Compound & Space group & Theory & Remark & Mixing enthalpy with respect to P63mc MgTe and P63mc MgSe [meV per atom] \\
\hline
orthorhombic ordered MgTe$_{0.5}$Se$_{0.5}$ & Pmc2$_1$, orthorhombic & PBEsol+D3 & doubtful: it includes the strain energy of another functional's geometry & 9.995 \\